Calculated properties

Task: estimate the mBEEF result for Zn-site Ga in Pt3 Ti2 Zn2 (R-3m, No. 166) (site fraction 1/8) (remark: doubtful: it includes the strain energy of another functional's geometry).
Answer: substitution energy E_sub -0.15 eV

Q: What does LDA give for Ga2 In6 S1 Se1 Te6 (P1, No. 1) (remark: doubtful: it includes the strain energy of another functional's geometry)?
A: The ΔHf is -0.30 eV per atom.

Task: estimate the rev-vdW-DF2 result for B1 Ca1 Cu1 N1 (P4/nmm, No. 129).
Answer: density of states N(E) averaged over approximately EF ± 0.4 eV 0.259 states/eV per atom

Q: What does r2SCAN give for the (100) Ag6 Pd2 Pt1 surface (C2/m, No. 12) (film thickness 16.9 Å)?
A: The work function is 4.30 eV.

Q: What does r2SCAN give for the (11-20) I1 Na1 O6 Pd1 surface (P312, No. 149) (film thickness 10.3 Å)?
A: The ionisation energy is 6.72 eV.

Q: What does GAM give for the (100) Al3 As3 Ga2 Sb2 surface (I-4m2, No. 119) (film thickness 8.3 Å)?
A: The calculated direct band gap is 0.995 eV.

Task: estimate the MS0 result for Pt-site Ni (14-fold site) in Mg4 Pt3 (R-3m, No. 166) (site fraction 1/12) (remark: doubtful: it includes the strain energy of another functional's geometry).
Answer: substitution energy E_sub 1.41 eV

Task: estimate the LDA result for the (110) Co1 Pt3 surface (Pmmm, No. 47) (film thickness 4.4 Å) (remark: doubtful: it includes the strain energy of another functional's geometry).
Answer: surface energy σ 2.18 J/m^2

Task: estimate the r²SCAN+SOC result for the (100) surface of BaS3 (Aea2) (13.7 Å film).
Answer: conduction band minimum below the vacuum level 3.03 eV

Q: What does PBEsol+DMFT give for Ni5 Pd4 (I4/mmm, No. 139)?
A: The calculated bandgap energy is 0.00 eV.

Q: What does PET-OMAD-S (machine-learned potential) give for a neutral Se-on-S antisite defect in Hf1 S2 Se2 Ti1 (P2/m, No. 10) (24-atom simulation cell, with respect to the elemental phases) (remark: doubtful: it includes the strain energy of another functional's geometry)?
A: The E_form is 0.31 eV.

Task: estimate the BLYP result for the (10-10) Ba1 Rh2 Sn1 surface (P6_3/mmc, No. 194) (film thickness 11.8 Å).
Answer: density of states N(E) averaged over approximately EF ± 0.2 eV 0.781 states/eV per atom

Q: What does LDA give for the (11-20) C1 Hf2 Zn1 surface (R-3m, No. 166) (film thickness 9.7 Å)?
A: The work function is 3.01 eV.

Q: What does r2SCAN give for the (110) Fe1 Pt2 Zn1 surface (P4/mmm, No. 123) (film thickness 7.8 Å)?
A: The magnetization M is 0.92 μ_B/atom.

Task: estimate the PBEsol+D3(BJ) result for a neutral Sn vacancy (site 5 of 5) in Mg3 O8 Sn5 (Pm, No. 6) (32-atom simulation cell, with respect to the elemental phases) (remark: doubtful: it includes the strain energy of another functional's geometry).
Answer: E_form 2.65 eV

Task: estimate the r²SCAN+D3(BJ) result for a two-dimensional (2D) nanosheet of Hf1 Pt1 Se3 Te1 (Cm, No. 8) (2 ML).
Answer: average nearest-neighbor distance 2.569 Å, vertical distance between the top and bottom atoms 9.763 Å and average interlayer spacing 6.317 Å